Calculated properties

HSE06 on r2SCAN geometries run on amorphous InGaZnO4 of low density (5.53 g/cm³), Ga atom (bonded to 4 O; 3.86 Å from the defect) at an O vacancy (charge +2; the missing O was bonded to 1 In, 1 Ga and 1 Zn; nearest metals Ga at 1.8 Å, Zn at 1.8 Å, In at 2.2 Å, Zn at 2.8 Å and Zn at 3.3 Å) (remark: such values missed their lab check; a learned potential made the glass) finished: nuclear quadrupole coupling constant C_Q of ⁷¹Ga = 21.0 MHz